DFT (r2SCAN) gives MoSnSe4 (space group P3m1) (remark: doubtful) a DOS within ~0.2 eV of E_F of 0.254 states/eV per atom.
r2SCAN+rVV10 gives ordered NbAs0.25P0.75 (space group Pmm2) (+1.5% [010] uniaxial strain) (remark: doubtful) a DOS within ~0.2 eV of E_F of 0.119 states/eV per atom.
DFT (LDA) predicts that MnP-type NiSi (space group Pnma) ((001) biaxial strain, ε = -1%) has a DOS within ~0.2 eV of E_F of 0.261 states/eV per atom.
DFT (PBEsol) predicts that L10 CuAu (space group P4/mmm) ((001) biaxial strain, ε = +0.5%) has a DOS within ~0.2 eV of E_F of 0.296 states/eV per atom and a mean biaxial stress (tension positive) of 0.767 GPa.
LDA (VWN) predicts that CuLiO2 (space group P3m1) has a DOS within ~0.2 eV of E_F of 1.090 states/eV per atom and an average v_F of 1.273 10⁵ m/s.
DFT (r2SCAN) gives ordered In0.5Al0.5 (space group Cmmm) a DOS within ~0.2 eV of E_F of 0.439 states/eV per atom and an average v_F of 15.37 10⁵ m/s.
DFT (PBE) predicts that CrMnSe2 (space group P-3m1) (at 10 GPa) (remark: not the ground state) has a DOS within ~0.2 eV of E_F of 0.503 states/eV per atom, a spin polarisation in the vicinity of the Fermi level of -40.04 % and a maximum local spin moment of 3.643 μB.
optB86b-vdW gives Sn2Au3Ni3 (space group P-6m2) a DOS within ~0.2 eV of E_F of 0.580 states/eV per atom.
DFT (PBEsol) predicts that FeRuBi2O6 (space group R3) (uniaxially strained by +3.6% along [0001], zero transverse strain) has a DOS within ~0.2 eV of E_F of 0.702 states/eV per atom, a spin polarisation in the vicinity of the Fermi level of 26.49 %, a maximum local spin moment of 3.636 μB, an energy difference ΔE with respect to the unstrained lattice of 3.994 meV per atom and an applied uniaxial stress (σ > 0 for tension) of 3.368 GPa.
MS2 predicts that Pb2Fe3 (space group R-3m) has a DOS within ~0.2 eV of E_F of 0.421 states/eV per atom, a spin polarisation in the vicinity of the Fermi level of 19.35 % and a maximum local spin moment of 2.408 μB.
rev-vdW-DF2 predicts that Ge3C2 (space group R3m) has a DOS within ~0.2 eV of E_F of 0.186 states/eV per atom.
DFT (PBEsol) gives Zr2Ag (space group I4/mmm) a DOS within ~0.2 eV of E_F of 0.656 states/eV per atom, an average v_F of 4.104 10⁵ m/s, a free-carrier plasma energy averaged over all directions of 4.190 eV, a Drude plasma frequency for light polarized in the basal plane of 4.006 eV, a c-axis unscreened plasma energy of 4.536 eV and a direction-averaged ρλ of 13.79 10⁻¹⁶ Ω m².
rev-vdW-DF2 gives RuMgO3 (space group R-3) (in the MgFeO3 lattice) (remark: doubtful: the average over energy may be far from the value at the Fermi level itself, and can even change the other way) a DOS within ~0.2 eV of E_F of 0.705 states/eV per atom.
rSCAN predicts that PdNiGeSi (space group Pmn21) has a DOS within ~0.2 eV of E_F of 0.262 states/eV per atom.
RPBE gives GaInBAs3 (space group P3m1) (in the InGaBP3 lattice) a DOS within ~0.2 eV of E_F of 0.044 states/eV per atom.
LAK gives AlCu (space group R-3m) (on the lattice of PtCu) a DOS within ~0.2 eV of E_F of 0.303 states/eV per atom and an average v_F of 8.761 10⁵ m/s.
DFT (PBEsol) predicts that L12 MnPt3 (space group Pm-3m) (at 6 GPa) has a DOS within ~0.2 eV of E_F of 0.796 states/eV per atom, an average v_F of 4.133 10⁵ m/s, a spin polarisation in the vicinity of the Fermi level of 30.92 % and a maximum local spin moment of 3.630 μB. When MnPt3 (Cu3Au type, Pm-3m) at ambient pressure is measured, the ordered moment is 3.64 μB (for Mn, ordered state).
DFT (LDA) gives ordered TiSi0.5Ge0.5 (space group Pmmm) ((001) biaxial strain, ε = +2%) a DOS within ~0.2 eV of E_F of 0.559 states/eV per atom and a mean biaxial stress (tension positive) of 3.878 GPa.
TPSS predicts that Cu2Mg3O5 (space group I4/mmm) has a DOS within ~0.2 eV of E_F of 0.267 states/eV per atom.
DFT (r2SCAN) predicts that SrHg (space group Pm-3m) has a DOS within ~0.2 eV of E_F of 0.650 states/eV per atom and an average v_F of 6.649 10⁵ m/s.
r2SCAN+rVV10 gives 1T-TiSSe a DOS within ~0.2 eV of E_F of 0.164 states/eV per atom and an average v_F of 3.407 10⁵ m/s.
DFT (PBEsol) gives half-Heusler SnAuMg (under 1.5 GPa) a DOS within ~0.2 eV of E_F of 0.334 states/eV per atom and an average v_F of 10.25 10⁵ m/s.
DFT (PBE) gives VTlCs2F6 (space group Fm-3m) (remark: doubtful: the average over energy may be far from the value at the Fermi level itself, and can even change the other way) a DOS within ~0.2 eV of E_F of 0.765 states/eV per atom.
DFT (PBEsol) gives Ni2RuSi6 (space group Immm) a DOS within ~0.2 eV of E_F of 0.245 states/eV per atom.
DFT (PBE) gives Ti2Nb2Co5Ni (space group P4/mmm) (+1.5% uniaxial strain along [110]) a DOS within ~0.2 eV of E_F of 1.089 states/eV per atom, a spin polarisation in the vicinity of the Fermi level of 13.75 %, a maximum local spin moment of 1.131 μB, an energy difference ΔE with respect to the unstrained lattice of 1.827 meV per atom and an applied uniaxial stress (σ > 0 for tension) of 2.911 GPa.
DFT (PBE) predicts that HgCsSe (space group Cmcm) (in the CsAuSe lattice) has a DOS within ~0.2 eV of E_F of 1.012 states/eV per atom.
DFT (PBEsol) gives SrZn2Ag (space group P4/mmm) a DOS within ~0.2 eV of E_F of 0.529 states/eV per atom, an average v_F of 5.129 10⁵ m/s, a G_VRH of 18.42 GPa, an E_VRH of 49.20 GPa, an elastic stiffness c11 of 54.78 GPa and an elastic stiffness c12 of 45.28 GPa.
DFT (r2SCAN) gives Co2NiGe (space group Fm-3m) a DOS within ~0.2 eV of E_F of 0.743 states/eV per atom, an average v_F of 3.223 10⁵ m/s, a spin polarisation in the vicinity of the Fermi level of -52.48 % and a maximum local spin moment of 1.423 μB.
MS2 gives ordered PbMnP0.5As0.5 (space group Pmm2) a DOS within ~0.2 eV of E_F of 0.525 states/eV per atom and a maximum local spin moment of 3.408 μB.
DFT (PBE) gives a two-dimensional (2D) nanosheet of Cu2Sb2Se5 a DOS within ~0.2 eV of E_F of 0.637 states/eV per atom.
DFT (PBEsol) gives NiCo2Ti (space group P4/mmm) ((100) biaxial strain, ε = -1.6%) a DOS within ~0.2 eV of E_F of 0.990 states/eV per atom, an average v_F of 2.329 10⁵ m/s, a spin polarisation in the vicinity of the Fermi level of -43.73 %, a maximum local spin moment of 0.874 μB, an energy difference ΔE with respect to the unstrained lattice of 5.484 meV per atom and a mean biaxial stress (tension positive) of -4.652 GPa.
DFT (PBE) predicts that Ni6MoNb (space group P-6m2) (under 2.5 GPa) has a DOS within ~0.2 eV of E_F of 0.683 states/eV per atom.